DFT results

compound & case & method & remark & (+1/-1) level's depth below the conduction band minimum [eV] \\
\hline
F-for-O substitution in amorphous In-Ga oxide with 1 In to every 1 Ga & at an O site originally bonded to Ga at 1.84 Å, Ga at 1.86 Å, In at 2.08 Å & HSE06 hybrid DFT & a learned potential made the glass; not checked against measurements; one site in one model; includes a lasting rearrangement of the glass & -1.27 \\